Relaxed structures from a DFT study of interstitial Au in GaAl7N8 (Cm)

They can include metastable forms and reference structures, such as a clean host or a free molecule. Learned potentials proposed many of the starting structures, and made any amorphous part.

A periodic cell (Al56AuGa8N64, charge +2, atomic moments summing to 0.8 μB), relaxed in r2SCAN:
129
Lattice="-10.0192 -6.2314 0.0014 10.0192 -6.2314 -0.0014 -0.0004 -6.2314 10.7936" pbc="T T T"
N -1.926 -9.347 0.002
Al -0.006 -9.347 0
N -1.975 -6.224 0.018
N 8.045 -6.238 0.016
Au -0.843 -3.121 0.7
Al -2.509 -10.891 0.914
N 0.597 -10.885 0.922
Al 2.499 -10.893 0.908
N -4.432 -7.759 0.919
Al -2.509 -7.803 0.913
N 0.597 -7.809 0.922
Al 2.499 -7.801 0.908
N 5.587 -4.702 0.918
N 0.756 -4.647 0.947
N 0.755 -1.583 0.945
Al -7.335 -7.701 0.984
N 5.468 -7.703 0.961
Al 7.308 -7.662 0.978
N -4.552 -4.758 0.961
Al -2.712 -4.801 0.98
Al 2.683 -4.761 0.983
Al -4.968 -10.906 2.737
N -1.913 -10.902 2.703
Al -0.009 -10.903 2.704
N 3.063 -10.911 2.716
Al 4.946 -10.912 2.743
N -6.865 -7.786 2.749
Al -4.968 -7.788 2.737
N -1.912 -7.792 2.703
Al -0.009 -7.791 2.704
N 3.063 -7.784 2.716
Al 4.946 -7.782 2.743
N 8.103 -7.779 2.712
N -1.916 -4.685 2.714
N 3.155 -4.676 2.748
Al 0.016 -14.01 2.758
Al 0.016 -4.685 2.759
N 0.589 -12.46 3.603
Al 2.489 -12.46 3.613
Al -2.493 -12.447 3.628
Al -7.478 -9.347 3.632
N -4.4 -9.347 3.615
Al -2.501 -9.347 3.61
N 0.601 -9.347 3.558
Al 2.488 -9.347 3.608
N 5.582 -9.347 3.591
Al 7.479 -9.347 3.613
N -4.381 -6.223 3.568
Al -2.493 -6.248 3.628
N 0.59 -6.234 3.603
Al 2.489 -6.234 3.613
N 5.638 -6.24 3.567
N 0.641 -3.115 3.576
Ga -0.003 -15.578 5.417
Ga -5.008 -12.456 5.4
N -1.895 -12.454 5.411
Al 0.002 -12.46 5.406
N 3.059 -12.478 5.387
N -6.908 -9.347 5.417
Al -5 -9.347 5.414
N -1.953 -9.347 5.407
Ga -0.003 -9.347 5.398
N 3.11 -9.347 5.399
Al 5.02 -9.347 5.399
N 8.071 -9.347 5.394
Ga -5.009 -6.237 5.4
N -1.894 -6.24 5.411
Al 0.002 -6.234 5.406
N 3.059 -6.216 5.387
Al -2.485 -14.014 6.298
N 0.606 -13.984 6.324
Al 2.496 -14.025 6.303
Al -7.523 -10.9 6.304
N -4.391 -10.877 6.324
Al -2.498 -10.906 6.309
N 0.626 -10.942 6.304
Al 2.515 -10.922 6.265
N 5.65 -10.875 6.294
Al 7.535 -10.912 6.297
N -4.391 -7.816 6.323
Al -2.499 -7.788 6.309
N 0.626 -7.752 6.305
Al 2.516 -7.772 6.265
N 5.65 -7.818 6.294
N 0.606 -4.709 6.323
N 3.192 -10.967 8.034
N 3.192 -7.728 8.034
Al -4.943 -13.983 8.062
N -1.905 -14.007 8.105
Al -0.001 -14.016 8.101
N 3.075 -14.018 8.093
Al 4.962 -14.014 8.074
N -6.944 -10.908 8.095
Al -5.058 -10.911 8.076
N -1.881 -10.882 8.114
Al 0.022 -10.895 8.075
Al 5.077 -10.943 8.061
N 8.114 -10.92 8.104
N -1.881 -7.812 8.113
Al 0.022 -7.799 8.075
Al -0.001 -4.678 8.101
Al 2.736 -9.348 8.732
N 0.821 -9.347 8.819
N -4.503 -9.347 8.896
Al -2.625 -9.347 8.905
N 5.613 -9.347 8.933
Al -2.481 -15.579 8.983
N 0.574 -15.578 8.998
Al 2.485 -15.579 8.989
Al -7.511 -12.461 8.972
Al 2.508 -12.465 8.971
N 5.615 -12.484 8.992
Al 7.515 -12.484 8.991
N -4.404 -12.441 8.993
Al -2.504 -12.442 8.992
N 0.614 -12.441 8.963
N 0.614 -6.253 8.963
Al 1.171 -9.345 10.577
N 3.013 -9.347 10.743
Ga -4.946 -15.578 10.771
N 3.029 -15.578 10.79
N -6.927 -12.452 10.774
Al -5.038 -12.472 10.763
Ga -0.013 -12.463 10.785
N 3.092 -12.473 10.772
Al 4.981 -12.453 10.762
Ga 10.005 -12.462 10.783
Ga -5.015 -9.346 10.782
N -2.641 -9.345 10.773

A periodic cell (Al28AuGa4N32, charge +3, atomic moments summing to 1.6 μB), relaxed in r2SCAN with forces of up to 0.20 eV/Å left:
65
Lattice="-5.0094 -6.2314 -5.3961 5.0094 -6.2314 5.3961 -5.0098 -6.2314 5.3975" pbc="T T T"
Al -5.055 -7.744 -2.673
N -4.416 -9.367 -1.841
Al -2.424 -9.202 -1.779
N -4.433 -6.213 -1.788
Al -2.535 -6.177 -1.784
N -7.002 -9.31 0.015
Ga -5.079 -9.299 0.012
N -1.904 -9.298 0.037
Al -0.006 -9.28 0.042
N -1.97 -6.183 0.01
Ga -0.024 -6.204 0.02
N -1.929 -3.064 0.009
Al -0.033 -3.101 0.007
Al -5.276 -12.497 0.142
Ga -9.817 -12.413 0.15
N -7.14 -12.43 0.084
N -1.86 -12.425 0.061
Al -2.574 -4.621 0.84
N -4.424 -10.932 0.922
N -4.383 -7.74 0.864
Al -2.514 -7.735 0.887
Al -7.562 -10.819 0.972
Al -2.443 -10.815 1.044
N 0.579 -10.785 0.985
N 0.595 -7.769 0.973
N 0.566 -4.615 0.958
N 0.564 -1.601 0.964
Al -4.847 -7.936 2.62
Al -0.286 -4.58 2.596
Al -5.02 -13.958 2.732
N -1.927 -13.979 2.723
N -6.914 -13.939 2.714
N -6.924 -10.867 2.73
N -2.032 -7.794 2.715
Al -0.104 -7.821 2.691
N -2.146 -4.584 2.683
Al -5.04 -10.917 2.76
N -1.886 -10.875 2.785
Al 0 -10.862 2.77
N -4.455 -15.495 3.646
Al -2.576 -15.48 3.636
N -4.394 -12.438 3.594
Al -2.51 -12.433 3.646
N -4.398 -9.392 3.631
N 0.612 -9.284 3.582
Al 2.512 -9.297 3.61
N -4.529 -6.235 3.564
Al -2.487 -6.202 3.614
N -0.11 -6.206 3.618
Al -2.523 -9.354 3.668
Au 1.645 -5.226 4.165
N -1.931 -12.437 5.443
Al -0.035 -12.435 5.399
Ga -0.041 -9.297 5.4
N -1.984 -9.317 5.454
Al -2.52 -13.978 6.34
Al -2.542 -10.893 6.32
N 0.567 -10.897 6.277
Al 2.469 -7.774 6.326
N 0.57 -7.712 6.337
Al -2.571 -7.801 6.363
N -1.761 -14.081 8.061
N -1.8 -10.844 8.107
Al 0.198 -10.778 8.068
Al -1.432 -12.565 8.956

A periodic cell (Al56AuGa8N64, charge +1), relaxed in r2SCAN:
129
Lattice="-10.0192 -6.2314 0.0014 10.0192 -6.2314 -0.0014 -0.0004 -6.2314 10.7936" pbc="T T T"
N -1.975 -6.23 0.009
Ga -0.013 -6.22 0.016
N -1.916 -3.114 0.015
Al -0.003 -3.116 0.016
Al -2.802 -10.925 0.717
Al 2.677 -10.904 0.811
N 5.402 -4.706 0.826
N 0.796 -10.859 0.879
Al -7.54 -7.782 0.91
N -4.398 -7.771 0.927
Al -2.51 -7.802 0.906
N 0.587 -7.835 0.933
Al 2.478 -7.79 0.907
Al 7.515 -7.779 0.908
N 5.623 -7.736 0.924
N -4.434 -4.705 0.943
Al -2.513 -4.669 0.915
Al 2.517 -4.679 0.925
N 0.608 -4.637 0.937
N 0.587 -1.566 0.939
Au -0.893 -10.675 2.079
Al 0.015 -14.004 2.731
Al -4.913 -10.903 2.719
N -2.71 -10.895 2.739
Al 5.028 -10.908 2.729
N -6.89 -7.837 2.675
Al -5.019 -7.791 2.691
N -1.916 -7.809 2.72
Al 0.013 -7.815 2.73
Al 5 -7.782 2.688
N 8.115 -7.762 2.716
N 3.127 -7.748 2.675
N -1.919 -4.665 2.708
Al -0.004 -4.674 2.71
N 3.132 -4.682 2.71
N 3.042 -10.922 2.759
Al 1.153 -10.942 2.899
Al -2.629 -12.509 3.65
Al -7.485 -9.385 3.604
N 5.567 -9.347 3.607
Al 7.503 -9.338 3.595
N 5.517 -6.298 3.627
N -4.417 -6.232 3.574
Al -2.495 -6.228 3.602
N 0.585 -6.236 3.602
Al 2.503 -6.204 3.596
N 0.623 -3.119 3.562
Al 2.682 -12.654 3.728
N 0.793 -12.555 3.693
N -4.549 -9.273 3.67
Al -2.677 -9.28 3.664
N 0.823 -9.275 3.658
Al 2.703 -9.186 3.718
Ga -0.003 -15.573 5.397
N -1.889 -12.453 5.383
Al 0.02 -12.462 5.416
N -1.948 -9.351 5.388
Ga 0.004 -9.355 5.414
N -6.959 -9.347 5.432
Al -5.066 -9.339 5.445
Al 5.068 -9.336 5.447
N 8.053 -9.338 5.392
N -1.912 -6.237 5.4
Al 0.001 -6.237 5.403
N 3.007 -6.235 5.419
Ga 4.951 -6.238 5.44
N 3.125 -12.481 5.489
N 3.175 -9.333 5.485
Ga -4.952 -6.241 5.452
Al -2.49 -14.002 6.306
N 0.604 -13.988 6.342
Al 2.49 -14.036 6.349
Al -7.546 -10.905 6.323
N -4.41 -10.871 6.326
Al -2.513 -10.907 6.298
N 0.634 -10.938 6.332
Al 2.529 -10.902 6.336
N 5.649 -10.871 6.344
Al 7.534 -10.906 6.303
N -4.38 -7.84 6.349
Al -2.491 -7.797 6.313
N 0.602 -7.761 6.341
Al 2.49 -7.784 6.343
N 5.642 -7.803 6.345
N 0.586 -4.706 6.33
Al -5.015 -14.016 8.104
N -1.902 -14.011 8.095
Al -0.012 -14.016 8.107
N 3.106 -14.028 8.12
N -6.914 -10.903 8.111
Al -5.009 -10.904 8.106
N -1.906 -10.909 8.092
Al -0.01 -10.907 8.105
N 3.1 -10.902 8.124
Al 4.998 -10.904 8.11
N 8.11 -10.909 8.095
Al 10.005 -10.907 8.103
Al -5.014 -7.798 8.108
N -1.901 -7.79 8.099
Al -0.011 -7.786 8.111
N 3.103 -7.791 8.117
Al -2.518 -15.568 8.954
N 0.593 -15.578 8.99
Al 2.498 -15.577 8.99
Al -7.5 -12.466 8.996
N -4.413 -12.461 8.996
Al -2.511 -12.461 8.99
N 0.599 -12.464 8.967
Al 2.488 -12.466 8.997
N 5.58 -12.47 8.989
Al 7.482 -12.474 8.956
N -4.376 -9.351 8.959
Al -2.482 -9.35 8.995
N 0.568 -9.345 9.001
Al 2.465 -9.346 8.994
N 5.61 -9.341 8.95
N 0.623 -6.227 8.966
N -1.957 -15.585 10.75
Al -0.001 -15.556 10.759
N 3.095 -15.549 10.781
N -6.877 -12.489 10.789
Al -4.974 -12.481 10.788
N 3.038 -12.485 10.79
Al 4.917 -12.498 10.759
N 8.024 -12.462 10.754
Ga -4.975 -9.323 10.784
N 2.985 -9.329 10.789
Ga 4.914 -9.304 10.756
Ga -0.019 -6.239 10.781

A periodic cell (Al56AuGa8N64, charge +1), relaxed in r2SCAN with forces of up to 0.14 eV/Å left:
129
Lattice="-10.0192 -6.2314 0.0014 10.0192 -6.2314 -0.0014 -0.0004 -6.2314 10.7936" pbc="T T T"
N 3.06 -9.331 0.015
N -6.926 -6.222 0.008
Al -5.007 -6.224 0.002
Ga -4.997 -3.124 0.011
N 2.996 -3.084 0.034
Au 4.155 -5.55 0.094
N 0.592 -10.88 0.917
Al 2.514 -10.899 0.91
Al -7.529 -7.753 0.928
Al -2.485 -7.784 0.908
Al 2.38 -7.839 0.941
N -4.393 -7.743 0.936
N -4.394 -4.718 0.928
Al -2.492 -4.71 0.906
N 0.574 -1.592 0.933
Al -2.325 -10.822 0.952
Al 7.72 -7.977 1.022
N 0.502 -7.878 0.968
N 5.839 -7.891 0.983
N 5.825 -4.652 0.956
N 0.422 -4.589 0.987
Al 2.238 -4.56 1.037
Al -5.002 -10.912 2.713
N -1.847 -10.904 2.732
Al 0.048 -10.899 2.73
N 3.11 -10.902 2.7
N -6.92 -7.781 2.713
Al -5.015 -7.789 2.713
N -1.933 -7.799 2.719
Al -0.042 -7.8 2.731
N 3.125 -7.775 2.677
Al 5.034 -7.791 2.684
Al -5.004 -4.675 2.706
N -1.955 -4.675 2.73
N 3.088 -4.657 2.729
Al -9.967 -7.796 2.754
N 8.19 -7.814 2.78
Al -0.076 -4.669 2.763
N 5.652 -6.235 3.545
Al -2.469 -12.467 3.611
N 0.619 -12.458 3.615
Al 2.516 -12.452 3.611
N -4.424 -9.356 3.598
Al -2.521 -9.354 3.603
Al 7.486 -9.359 3.63
Al -7.495 -9.335 3.638
N 0.646 -9.337 3.567
Al 2.541 -9.336 3.601
N 5.592 -9.346 3.61
N -4.407 -6.236 3.575
Al -2.52 -6.242 3.616
N 0.577 -6.235 3.598
Al 2.485 -6.233 3.594
N 0.636 -3.131 3.583
Ga 0 -15.583 5.408
N -1.9 -12.468 5.405
Al 0.009 -12.464 5.409
N 3.057 -12.463 5.409
Ga 5.007 -12.469 5.414
Al -5.004 -9.352 5.403
N -1.951 -9.364 5.385
Ga 0.005 -9.353 5.389
N 3.114 -9.352 5.401
Al 5.012 -9.356 5.407
N 8.066 -9.351 5.405
N -6.901 -9.34 5.42
N -1.898 -6.239 5.408
Al 0.014 -6.238 5.402
N 3.06 -6.236 5.388
Ga 5.009 -6.24 5.383
Al -2.515 -14.022 6.298
N 0.618 -13.997 6.318
Al 2.512 -14.023 6.31
Al -7.491 -10.905 6.301
N -4.405 -10.882 6.314
Al -2.516 -10.917 6.294
N 0.616 -10.933 6.316
Al 2.51 -10.9 6.304
N 5.632 -10.877 6.333
Al 7.523 -10.906 6.289
N -4.382 -7.836 6.317
Al -2.491 -7.811 6.28
N 0.641 -7.764 6.302
Al 2.527 -7.797 6.296
N 5.617 -7.825 6.314
N 0.64 -4.712 6.307
N -1.936 -14.035 8.085
Al -0.051 -14.039 8.07
N 3.127 -14.002 8.105
Al -9.955 -10.882 8.079
N -6.908 -10.899 8.105
Al -5.003 -10.911 8.098
N -1.938 -10.91 8.081
Al -0.053 -10.899 8.066
N 3.115 -10.928 8.107
Al 5.033 -10.941 8.115
N 8.195 -10.87 8.06
Al -4.986 -7.795 8.094
N -1.822 -7.848 8.051
Al 0.061 -7.825 8.07
N 3.11 -7.802 8.102
Al 5.014 -7.795 8.091
Al 7.715 -12.476 8.802
N 0.48 -12.468 8.873
Al 2.353 -12.48 8.91
N 5.828 -12.508 8.896
Al -2.492 -15.584 8.979
N 0.616 -15.563 8.989
Al 2.52 -15.56 8.996
Al -7.486 -12.466 8.993
N -4.426 -12.471 8.997
Al -2.51 -12.472 8.99
Al -2.495 -9.362 8.975
N 0.606 -9.373 8.987
Al 2.502 -9.362 8.996
N 5.629 -9.361 8.959
N -4.388 -9.348 8.963
N 0.613 -6.24 8.95
Al 6.163 -12.66 10.737
N -1.883 -15.563 10.764
Al 0.002 -15.576 10.771
Ga -5.002 -15.513 10.785
Ga -9.969 -12.471 10.789
N -1.959 -12.48 10.785
Ga 0.034 -12.475 10.783
N 2.351 -12.499 10.767
N 8.027 -12.51 10.778
N -1.88 -9.405 10.756
Al -0.012 -9.35 10.762

A periodic cell (Al28AuGa4N32, charge +1), relaxed in r2SCAN with forces of up to 0.30 eV/Å left:
65
Lattice="-5.0094 -6.2314 -5.3961 5.0094 -6.2314 5.3961 -5.0098 -6.2314 5.3975" pbc="T T T"
Al -5.02 -7.786 -2.695
N -4.38 -9.333 -1.826
Al -2.459 -9.348 -1.798
N -4.435 -6.261 -1.776
Al -2.566 -6.288 -1.751
N -7.164 -9.255 -0.069
N -1.692 -9.291 -0.078
Ga -5.202 -9.237 -0.103
N -1.978 -6.243 0.025
Ga -0.034 -6.21 0.038
N -1.921 -3.102 0.032
Al -0.027 -3.133 0.049
Al -1.322 -10.951 0.738
Al -7.329 -10.904 0.881
N -5.274 -10.908 0.864
N 0.548 -10.877 0.869
N -4.409 -7.778 0.885
Al -2.478 -7.841 0.884
Al -2.513 -4.666 0.903
N 0.611 -4.639 0.944
N 0.629 -7.75 0.958
N 0.64 -1.649 0.959
Au -3.415 -10.615 1.495
N -6.91 -14.004 2.7
Al -5.017 -13.982 2.672
N -1.903 -13.98 2.674
N -1.722 -10.88 2.718
Al -5.028 -7.812 2.661
N -1.895 -7.804 2.679
Al -0.004 -7.76 2.708
N -1.883 -4.655 2.69
Al 0.013 -4.663 2.718
N -7.15 -10.907 2.8
Al 0.224 -10.879 2.785
Al -5.3 -10.933 2.877
N -4.36 -6.242 3.438
N -4.399 -15.554 3.486
Al -2.532 -15.548 3.502
Al -2.491 -6.234 3.515
N -4.429 -12.446 3.594
Al -2.49 -12.444 3.591
Al -2.501 -9.315 3.624
N 0.623 -9.277 3.593
Al 2.486 -9.278 3.647
N 0.598 -6.213 3.621
Al 2.516 -6.218 3.593
N -4.48 -9.343 3.651
Al -4.77 -15.434 5.297
Ga -4.778 -6.416 5.261
N -2.059 -6.315 5.332
Al -0.148 -6.274 5.338
N 3.257 -6.3 5.314
Al -0.01 -12.452 5.407
N -1.908 -12.431 5.388
N -1.949 -9.355 5.402
Ga -0.003 -9.32 5.417
Al -2.522 -13.947 6.309
Al -2.511 -10.901 6.303
N 0.609 -10.922 6.294
Al -2.507 -7.83 6.32
N 0.614 -7.689 6.295
Al 2.524 -7.739 6.279
N -1.905 -14.01 8.083
N -1.903 -10.903 8.089
Al -0.01 -10.894 8.056

A periodic cell (Al56AuGa8N64, charge +1), relaxed in r2SCAN with forces of up to 0.21 eV/Å left:
129
Lattice="-10.0192 -6.2314 0.0014 10.0192 -6.2314 -0.0014 -0.0004 -6.2314 10.7936" pbc="T T T"
Ga 5.008 -9.343 0.001
Al -5 -6.232 0.003
Al 0.027 -3.163 0.002
N -1.894 -3.126 0.003
Al -1.345 -10.956 0.708
N 0.541 -10.885 0.87
Al 2.521 -10.92 0.882
Al -7.513 -7.795 0.926
N -4.399 -7.775 0.914
Al -2.477 -7.821 0.885
Al 2.504 -7.787 0.921
Al 7.537 -7.784 0.882
N 5.628 -7.731 0.909
N -4.407 -4.703 0.919
Al -2.501 -4.678 0.903
N 0.656 -4.652 0.923
Al 2.633 -4.683 0.899
N 4.786 -4.706 0.892
N 0.636 -7.784 0.953
N 0.635 -1.646 0.963
Au -3.399 -10.657 1.526
N -1.715 -10.894 2.747
N 3.079 -10.914 2.683
N -6.908 -7.806 2.708
Al -5.012 -7.802 2.71
N -1.913 -7.808 2.696
Al -0.016 -7.794 2.705
N 3.12 -7.772 2.703
Al 5.017 -7.777 2.701
N 8.099 -7.773 2.689
Al 9.995 -7.786 2.711
Al -5.013 -4.679 2.696
N -1.896 -4.671 2.691
Al 0.021 -4.675 2.691
Al 0.177 -10.895 2.795
N 2.906 -4.685 2.814
Al 4.727 -4.709 2.895
Al -2.497 -12.467 3.607
N 0.631 -12.484 3.609
Al 2.53 -12.485 3.605
N 5.593 -9.351 3.586
Al 7.504 -9.352 3.578
Al -7.581 -9.321 3.641
Al -2.514 -9.322 3.633
N 0.675 -9.315 3.575
Al 2.563 -9.33 3.606
N 0.534 -6.253 3.608
Al 2.412 -6.271 3.635
N -4.393 -6.235 3.554
Al -2.489 -6.226 3.587
N 5.603 -6.228 3.601
N 0.565 -3.096 3.572
N -4.465 -9.357 3.652
N -1.9 -12.46 5.392
Al 0.006 -12.466 5.401
N 3.063 -12.465 5.397
N -1.952 -9.351 5.405
N 3.122 -9.356 5.4
Al 5.025 -9.354 5.398
N -6.932 -9.344 5.415
Al -5.031 -9.339 5.445
Ga 0.001 -9.349 5.399
N 8.042 -9.35 5.386
Ga 9.988 -9.348 5.4
Ga -5.005 -6.233 5.399
N -1.92 -6.236 5.396
Al -0.02 -6.238 5.398
N 3.039 -6.245 5.408
Ga 4.988 -6.248 5.437
Al -2.504 -14.019 6.292
N 0.613 -13.987 6.302
Al 2.506 -14.021 6.303
Al -7.519 -10.907 6.299
N -4.4 -10.876 6.328
Al -2.512 -10.913 6.303
N 0.616 -10.939 6.311
Al 2.515 -10.906 6.3
N 5.623 -10.877 6.327
Al 7.512 -10.912 6.297
N -4.393 -7.817 6.329
Al -2.51 -7.786 6.301
N 0.617 -7.766 6.299
Al 2.511 -7.806 6.3
N 5.631 -7.832 6.32
N 0.609 -4.71 6.298
N -1.9 -14.021 8.077
Al -0.006 -14.011 8.061
N 3.133 -14.013 8.077
N -6.878 -10.907 8.082
Al -4.986 -10.906 8.104
N -1.916 -10.915 8.093
Al -0.022 -10.913 8.082
N 3.105 -10.906 8.097
Al 5.008 -10.908 8.105
N 8.146 -10.915 8.087
Al -4.992 -7.78 8.101
N -1.901 -7.79 8.082
Al -0.01 -7.807 8.052
N 3.136 -7.816 8.076
Al 5.031 -7.806 8.089
Al 0.026 -4.675 8.067
N 0.665 -15.568 8.912
Al 2.555 -15.574 8.946
Al -7.432 -12.478 8.949
N 0.59 -12.468 8.934
Al 2.448 -9.346 8.95
N 0.699 -6.251 8.862
Al -2.46 -15.585 8.975
N -4.42 -12.474 8.998
Al -2.508 -12.473 8.99
Al 2.475 -12.476 8.959
N 5.621 -12.457 9.011
Al 7.525 -12.466 8.974
N 5.66 -9.357 8.964
N -4.386 -9.342 8.965
Al -2.481 -9.349 8.995
N 0.554 -9.35 8.969
Ga 0.189 -6.451 10.648
N -1.7 -15.521 10.705
Al 0.191 -15.423 10.681
N 8.254 -12.552 10.706
N 2.999 -12.544 10.732
Al 4.881 -12.522 10.742
N 2.932 -9.282 10.729
Ga 4.859 -9.265 10.706
N 3.021 -15.588 10.786
N -6.933 -12.471 10.79
N -1.955 -12.472 10.792
Ga 0.013 -12.435 10.792

A periodic cell (Al56AuGa8N64, charge -1), relaxed in r2SCAN:
129
Lattice="-10.0192 -6.2314 0.0014 10.0192 -6.2314 -0.0014 -0.0004 -6.2314 10.7936" pbc="T T T"
Ga 0.008 -12.401 0.039
Al 0.023 -9.399 0.028
N -1.955 -6.239 0.008
Ga 0.01 -6.24 0.013
N -1.897 -3.107 0.012
Al 0.019 -3.107 0.013
N 0.956 -10.868 0.712
Al 2.764 -10.911 0.724
Al -2.749 -10.897 0.845
N 5.381 -4.702 0.752
Al -7.528 -7.772 0.896
N -4.357 -7.78 0.924
Al -2.468 -7.826 0.922
N 0.602 -7.849 0.933
Al 2.495 -7.803 0.894
Al 7.55 -7.756 0.919
N 5.659 -7.724 0.92
N -4.399 -4.705 0.923
Al -2.482 -4.67 0.912
Al 2.537 -4.679 0.91
N 0.621 -4.642 0.924
N 0.598 -1.561 0.933
N -6.869 -7.816 2.647
N 3.15 -7.757 2.647
Al 0.03 -13.969 2.735
Al -4.943 -10.907 2.713
N -3.104 -10.88 2.697
Au -1.031 -10.917 2.657
Al 1.121 -10.901 2.686
N 3.082 -10.913 2.704
Al -5.01 -7.77 2.683
N -1.905 -7.808 2.733
Al 0.032 -7.84 2.735
Al 5.009 -7.804 2.678
N 8.107 -7.774 2.731
Al -4.979 -4.677 2.706
N -1.896 -4.667 2.705
Al 0.018 -4.671 2.704
N 3.116 -4.678 2.704
Al -2.703 -12.488 3.635
Al -7.472 -9.358 3.594
N 5.588 -9.367 3.599
Al -2.729 -9.302 3.636
Al 7.518 -9.343 3.593
N -4.389 -6.213 3.563
Al -2.472 -6.231 3.598
N 0.594 -6.229 3.593
Al 2.517 -6.221 3.587
N 0.629 -3.116 3.553
N 0.895 -12.614 3.71
Al 2.704 -12.612 3.697
N -4.619 -9.203 3.714
N 0.927 -9.196 3.668
Al 2.739 -9.207 3.697
N 5.436 -6.366 3.675
Ga 0.011 -9.364 5.348
Ga 0.01 -15.563 5.388
N -1.908 -12.461 5.387
Al 0.027 -12.448 5.359
N -6.975 -9.343 5.439
N -1.961 -9.345 5.384
Al 5.092 -9.342 5.442
N 8.062 -9.342 5.396
Ga -4.929 -6.237 5.442
N -1.898 -6.235 5.402
Al 0.018 -6.241 5.396
N 2.988 -6.236 5.426
N 3.161 -12.469 5.475
Al -5.079 -9.321 5.462
N 3.21 -9.339 5.478
Ga 4.933 -6.252 5.467
Al -2.48 -14.005 6.313
N 0.596 -13.972 6.337
Al 2.484 -14.016 6.327
Al -7.552 -10.902 6.326
N -4.417 -10.868 6.329
Al -2.514 -10.906 6.286
N 0.646 -10.936 6.31
Al 2.545 -10.902 6.316
N 5.677 -10.872 6.346
Al 7.559 -10.907 6.315
Al -2.48 -7.796 6.315
N 0.596 -7.773 6.333
Al 2.483 -7.8 6.326
N 0.583 -4.703 6.332
N -4.367 -7.829 6.358
N 5.655 -7.815 6.356
Al 0.005 -17.139 8.118
Al -5.001 -14.02 8.103
N -1.889 -14.02 8.106
Al -0.001 -14.021 8.107
N 3.112 -14.026 8.102
N -6.905 -10.903 8.112
Al -5 -10.904 8.108
N -1.889 -10.908 8.084
Al 0.006 -10.906 8.081
N 3.115 -10.902 8.114
Al 5.019 -10.903 8.111
N 8.127 -10.909 8.11
Al -5.005 -7.796 8.104
N -1.889 -7.782 8.107
Al 0 -7.784 8.106
N 3.114 -7.795 8.101
N -4.351 -9.35 8.945
N 5.635 -9.334 8.942
Al -2.488 -15.576 8.996
N 0.595 -15.569 8.997
Al 2.497 -15.572 8.99
Al -7.498 -12.473 8.993
N -4.383 -12.461 8.983
Al -2.485 -12.463 8.986
N 0.609 -12.459 8.956
Al 2.498 -12.467 8.986
N 5.599 -12.479 8.976
Al 7.505 -12.465 8.991
N 0.578 -9.35 8.992
Al -2.46 -9.347 8.99
Al 2.475 -9.345 8.983
N 0.628 -6.24 8.964
N 3.17 -15.52 10.749
Al 4.934 -12.492 10.744
Ga 4.927 -9.306 10.746
N -1.911 -15.61 10.792
N -6.8 -12.526 10.753
Al -4.921 -12.499 10.778
N 3.042 -12.492 10.775
N 8.052 -12.429 10.787
Ga -4.924 -9.305 10.776
N 2.986 -9.324 10.775
